With r2SCAN+rVV10, we obtain for single Ta atom on S-deficient freestanding monolayer 1H-WS2, two neighbouring S atoms removed from the top surface (binding site reached from above the sheet) (remark: this method missed its lab check) a vertical displacement from the sheet midplane, upward positive of 1.88 angstrom. With r2SCAN+rVV10, we obtain for one Kr atom on free-standing monolayer h-BN with a ten-atom hole (two fused rings) whose 8 rim atoms each carry one H (defect relaxes to a structure with nonequivalent sides, one referred to as upper, at the TS for threading through) a height above the sheet's mid-plane of 0.17 Å, an in-plane distance from the defect centre of 0.16 angstrom, an atoms-in-molecules (Bader) charge of the krypton atom of 0.00 e, a nearest-neighbour Kr(guest)–H(sheet) separation of 2.60 angstrom, a nearest-neighbour Kr(guest)–N(sheet) separation of 3.31 angstrom and a pore widening, taken as the average in-plane shift of the nearest atoms away from the guest of 0.10 angstrom. Calculations on W adatom on a free-standing 1H-WS2 monolayer containing a single top-layer S vacancy (adsorbed state for incidence from below) with r2SCAN+rVV10 (remark: this method missed its lab check) yield a vertical displacement from the sheet midplane, upward positive of -1.43 angstrom. With r2SCAN+rVV10, we obtain for single Ta atom on freestanding monolayer 1H-MoS2 with one Mo and three adjacent S atoms removed from the upper face (binding site reached from above the sheet) (remark: this method missed its lab check) a vertical displacement from the sheet midplane, upward positive of -0.18 angstrom. With r2SCAN+rVV10, we obtain for one Li atom on free-standing monolayer 1H-WSe2 with one W vacancy (at the transition state for passing through) a vertical displacement from the sheet midplane, upward positive of 2.18 angstrom, an electrons lost by Li according to Bader charge analysis of 0.87 e, a Hirshfeld moment on Li of 0.00 μB, a total magnetic moment of 1 μB, a minimum Li–Se separation of 2.30 angstrom and a sheet distortion energy (E_dist) of 0.52 eV. With r2SCAN+rVV10, we obtain for one ruthenium atom on an unsupported 1T-phase SnS2 monolayer with one sulfur vacancy on the upper side (at the energy maximum along the penetration reaction coordinate) a vertical displacement from the sheet midplane, upward positive of 0.57 angstrom, an electrons lost by Ru according to Bader charge analysis of 0.01 e, a Hirshfeld moment on Ru of 0.00 μB, a total magnetic moment of 0 μB, a minimum Ru–S separation of 2.21 angstrom and a minimum Ru–Sn separation of 2.51 angstrom. Calculations on Ti adatom on a free-standing 1H-MoSe2 monolayer containing a single top-layer Se vacancy (adsorbed state for incidence from below) with r2SCAN+rVV10 (remark: this method missed its lab check) yield a vertical displacement from the sheet midplane, upward positive of -3.14 angstrom. With r2SCAN+rVV10, we obtain for isolated Sb atom on free-standing monolayer octahedral (1T) PtSe2 with one Pt site vacant (adsorbed state for incidence from below) (remark: this method missed its lab check) a vertical displacement from the sheet midplane, upward positive of -1.60 angstrom. Calculations on Ag adatom on a free-standing 1H-MoS2 monolayer containing a single top-layer S vacancy (at the energy maximum along the penetration reaction coordinate) with r2SCAN+rVV10 yield a vertical displacement from the sheet midplane, upward positive of -0.18 angstrom, an electrons lost by Ag according to Bader charge analysis of 0.03 e, a Hirshfeld moment on Ag of 0.05 μB, a total magnetic moment of 1 μB, a minimum Ag–S separation of 2.37 angstrom and a minimum Ag–Mo separation of 2.45 angstrom. With r2SCAN+rVV10, we obtain for one Na atom on free-standing monolayer 1H-MoS2 with one S vacancy in the top face, under 4% biaxial tensile strain (adsorbed state for incidence from below) (remark: this method missed its lab check) a vertical displacement from the sheet midplane, upward positive of -3.47 angstrom. With r2SCAN+rVV10, we obtain for one iron atom on free-standing monolayer 1H-MoSe2 with oxygen in place of one selenium of the upper face (adsorbed state for incidence from below) (remark: this method missed its lab check) a vertical displacement from the sheet midplane, upward positive of -2.60 angstrom. With r2SCAN+rVV10, we obtain for single Pb atom on defective monolayer h-BN (free-standing, single N vacancy) (binding site reached from above the sheet) (remark: this method missed its lab check) a vertical displacement from the sheet midplane, upward positive of 2.14 angstrom. Calculations on one titanium atom on free-standing monolayer 1H-WS2 with oxygen in place of one sulfur of the upper face (binding site reached from above the sheet) with r2SCAN+rVV10 (remark: this method missed its lab check) yield a vertical displacement from the sheet midplane, upward positive of 2.24 angstrom. With r2SCAN+rVV10, we obtain for one yttrium atom on an unsupported 1T-phase PtSe2 monolayer with one selenium vacancy on the upper side (binding site reached from above the sheet) (remark: this method missed its lab check) a vertical displacement from the sheet midplane, upward positive of 1.44 angstrom. With r2SCAN+rVV10, we obtain for one iridium atom on an unsupported 1T-phase HfSe2 monolayer with one selenium vacancy on the upper side (binding site reached from above the sheet) (remark: this method missed its lab check) a vertical displacement from the sheet midplane, upward positive of 1.53 angstrom. Calculations on one cobalt atom on an unsupported 1T-phase TiS2 monolayer with one sulfur vacancy on the upper side (at the energy maximum along the penetration reaction coordinate) with r2SCAN+rVV10 yield a vertical displacement from the sheet midplane, upward positive of 0.63 angstrom, an electrons lost by Co according to Bader charge analysis of 0.52 e, a Hirshfeld moment on Co of 1.84 μB, a total magnetic moment of 1 μB, a minimum Co–S separation of 2.40 angstrom and a minimum Co–Ti separation of 2.43 angstrom. With r2SCAN+rVV10, we obtain for one Ag atom on free-standing monolayer GaSe with one Se vacancy in the upper face (where it lands from below) (remark: this method missed its lab check) a vertical displacement from the sheet midplane, upward positive of -4.02 angstrom. With r2SCAN+rVV10, we obtain for one potassium atom on an unsupported 1T-phase PtS2 monolayer with one sulfur vacancy on the upper side (binding site reached from above the sheet) (remark: this method missed its lab check) a vertical displacement from the sheet midplane, upward positive of 2.82 angstrom. Calculations on Pt adatom on a free-standing h-BN monolayer with a 21.8° 5-7 grain boundary with B-B bonds (binding site reached from above the sheet) with r2SCAN+rVV10 (remark: this method missed its lab check) yield a vertical displacement from the sheet midplane, upward positive of 2.10 angstrom. With r2SCAN+rVV10, we obtain for one Na atom on free-standing monolayer 1H-WS2 with a vacancy of one W and three of its S neighbours (cut from the upper face) (where it lands from above) (remark: this method missed its lab check) a vertical displacement from the sheet midplane, upward positive of 2.51 angstrom. Calculations on V adatom on a free-standing 1H-NbS2 monolayer containing a single top-layer S vacancy (binding site reached from above the sheet) with rev-vdW-DF2 (remark: the same calculation in r2SCAN+rVV10 missed its lab check) yield a vertical displacement from the sheet midplane, upward positive of 1.94 angstrom. Calculations on one tantalum atom on an unsupported 1T-phase HfSe2 monolayer with one selenium vacancy on the upper side (binding site reached from above the sheet) with r2SCAN+rVV10 (remark: this method missed its lab check) yield a vertical displacement from the sheet midplane, upward positive of 2.09 angstrom. Calculations on one iron atom on free-standing monolayer 1H-MoS2 with oxygen in place of one sulfur of the upper face (adsorbed state for incidence from below) with r2SCAN+rVV10 (remark: this method missed its lab check) yield a vertical displacement from the sheet midplane, upward positive of -2.53 angstrom. With r2SCAN+rVV10, we obtain for one sodium atom on free-standing monolayer 1H-MoTe2 with oxygen in place of one tellurium of the upper face (binding site reached from above the sheet) (remark: this method missed its lab check) a vertical displacement from the sheet midplane, upward positive of 3.21 angstrom. With r2SCAN+rVV10, we obtain for Au adatom on a free-standing 1H-WS2 monolayer containing a single top-layer S vacancy (adsorbed state for incidence from below) (remark: this method missed its lab check) a vertical displacement from the sheet midplane, upward positive of -3.89 angstrom. Calculations on one Pt atom on free-standing monolayer 1H-MoS2 with one S vacancy in the top face, under 6% biaxial tensile strain (adsorbed state for incidence from below) with r2SCAN+rVV10 (remark: this method missed its lab check) yield a vertical displacement from the sheet midplane, upward positive of -1.19 angstrom. Calculations on one Ti atom on free-standing monolayer 1H-TaS2 with O in place of one S of the upper face (where it lands from above) with rev-vdW-DF2 (remark: the same calculation in r2SCAN+rVV10 missed its lab check) yield a vertical displacement from the sheet midplane, upward positive of 2.11 angstrom. With r2SCAN+rVV10, we obtain for one niobium atom on an unsupported 1T-phase PtS2 monolayer with one sulfur vacancy on the upper side (in the ground-state configuration) (remark: a lower state that displaces an atom of the sheet isn't counted) a vertical displacement from the sheet midplane, upward positive of 0.17 angstrom, an electrons lost by Nb according to Bader charge analysis of 1.83 e, a Hirshfeld moment on Nb of 0.16 μB, a total magnetic moment of 1 μB, a minimum Nb–Pt separation of 2.38 angstrom and a minimum Nb–S separation of 2.44 angstrom. With r2SCAN+rVV10, we obtain for single Ni atom on S-deficient freestanding monolayer 1H-WS2, two neighbouring S atoms removed from the top surface (adsorbed state for incidence from below) (remark: this method missed its lab check) a vertical displacement from the sheet midplane, upward positive of -2.52 angstrom. With r2SCAN+rVV10, we obtain for one indium atom on an unsupported 1T-phase TiS2 monolayer with one sulfur vacancy on the upper side (binding site reached from above the sheet) (remark: this method missed its lab check) a vertical displacement from the sheet midplane, upward positive of 2.89 angstrom. With r2SCAN+rVV10, we obtain for one Li atom on free-standing monolayer 1H-MoS2 with one S vacancy in the top face, under 2% biaxial tensile strain (adsorbed state for incidence from below) (remark: this method missed its lab check) a vertical displacement from the sheet midplane, upward positive of -2.99 angstrom. With r2SCAN+rVV10, we obtain for one aluminum atom on free-standing monolayer 1H-MoSe2 with oxygen in place of one selenium of the upper face (adsorbed state for incidence from below) (remark: this method missed its lab check) a vertical displacement from the sheet midplane, upward positive of -3.45 angstrom.